r2SCAN+rVV10 gives Fm-3m Al(100) on P63mc PbI2(0001) [4H polytype] (remark: this method failed a lab check: work of separation) a work of separation per unit area of 0.241 J m-2.
r2SCAN+rVV10 gives a film of NaMgF3(001) (Pnma) on Si3N4(10-10) (P31c) a work of separation per unit area of 2.45 J m-2, a minimum interfacial distance of 1.67 angstrom and an interface dipole of -3.75 eV.
r2SCAN+rVV10 gives a film of Bi2GeO5(100) (Cmc2_1) on TiO2(112) (I4_1/amd) a work of separation per unit area of 1.31 J m-2, a minimum interfacial distance of 2.08 angstrom and an interface dipole of -0.800 eV.
r2SCAN+rVV10 gives a film of Fe(110) (Im-3m) on SrO(100) (Fm-3m) (remark: this method failed a lab check: work of separation) a work of separation per unit area of 1.06 J m-2.
r2SCAN+rVV10 predicts that a film of ScPdSb(100) (F-43m) on Sr3Ti2O7(001) (I4/mmm) has a work of separation per unit area of 0.703 J m-2, a minimum interfacial distance of 2.18 angstrom and an interface dipole of 1.53 eV.
r2SCAN+rVV10 gives a film of BaZrO3(100) (Pm-3m) on PtS(001) (P4_2/mmc), coincidence cell 2 a work of separation per unit area of 0.421 J m-2, a minimum interfacial distance of 2.71 angstrom and an interface dipole of -0.150 eV.
r2SCAN+rVV10 gives a film of BaSiN2(010) (Cmce) on GaN(11-20) (P6_3mc) a work of separation per unit area of 0.514 J m-2, a minimum interfacial distance of 3.09 angstrom and an interface dipole of -1.80 eV.
r2SCAN+rVV10 predicts that a film of CuAl(11-2) (C2/m) on P2O5(100) (Pnma) (remark: this method failed a lab check: work of separation) has a work of separation per unit area of 0.219 J m-2.
r2SCAN+rVV10 predicts that a film of BaF2(110) (Fm-3m) on AgGaTe2(110) (I-42d) has a work of separation per unit area of 0.556 J m-2, a minimum interfacial distance of 1.88 angstrom and an interface dipole of -1.62 eV.
r2SCAN+rVV10 gives a film of RbI(110) (Fm-3m) on GaN(110) (F-43m) a work of separation per unit area of 0.376 J m-2, a minimum interfacial distance of 2.77 angstrom and an interface dipole of -1.32 eV.
r2SCAN+rVV10 predicts that a film of ZnO(10-10) (P6_3mc) on BaTe(100) (Fm-3m) has a work of separation per unit area of 1.35 J m-2, a minimum interfacial distance of 2.56 angstrom and an interface dipole of 0.760 eV.
r2SCAN+rVV10 gives a film of Sb2Se3(100) (Pnma) on YCuS2(100) (Pnma) a work of separation per unit area of 0.270 J m-2, a minimum interfacial distance of 2.93 angstrom and an interface dipole of -0.372 eV.
r2SCAN+rVV10 gives a film of BeO(10-10) (P6_3mc) on SrBi2Ta2O9(110) (Cmc2_1) a work of separation per unit area of 0.899 J m-2, a minimum interfacial distance of 1.60 angstrom and an interface dipole of 0.602 eV.
r2SCAN+rVV10 predicts that a film of ThO2(111) (Fm-3m) on La2O3(0001) (P-3m1) has a work of separation per unit area of 2.10 J m-2, a minimum interfacial distance of 2.39 angstrom and an interface dipole of 0.771 eV.
r2SCAN+rVV10 gives Fm-3m Al(111) on R3m ZrCl2(0001) (remark: this method failed a lab check: work of separation) a work of separation per unit area of 0.291 J m-2.
r2SCAN+rVV10 gives a film of FeNi(100) (P4/mmm) on SrZrO3(110) (Pm-3m) (remark: this method failed a lab check: work of separation) a work of separation per unit area of 2.04 J m-2.